First-principles data

| Formula | Space group | System | Functional | Formation energy [eV] |
|---|---|---|---|---|
| trigonal zirconium manganese sulfide (Zr₆MnS₂) | P31m | neutral interstitial Ar, supercell size: 27 atoms, reference: pure elements | GGA-PBEsol | 6.45 |